First-principles data

a-SiO₂ with 4.1 OH/nm², etch step (*O)3SiF + H2O(g) → (*O)2SiF(OH) + *OH (H2O breaking the Si-O back bond), Si site with initial d(Si–F) = 1.59 Å and d(Si–O) = 1.60, 1.63, 1.63 Å, 1.45 nm² supercell by ωB97M-V//r²SCAN+rVV10 with a CCSD(T) cluster correction (remark: not checked against measurements; one patch of a glass that a learned potential made; one site of one small amorphous model; the reference surface relaxed to a lower form; the surface is metastable, as it has a lower form) → pre-reaction adsorption energy, negative for a bound state -0.71 eV, energy change from the separated reactants to the product -1.13 eV
Cl-covered Si(001)-2×1, strained by +1.5% in its plane, reaction H(g) + Cl* → HCl(g) (abstraction by a radical) at a surface Si atom, 2.44 nm² cell by HSE06-D3(BJ)//r²SCAN+rVV10 with a ωB97M-V cluster correction (remark: not checked against measurements) → adsorption energy prior to reaction, negative for binding 0.02 eV, E(separated products) − E(separated reactants) -0.29 eV, reaction energy ΔE, separated reactants → adsorbed products (before desorption) -0.44 eV, product desorption energy 0.14 eV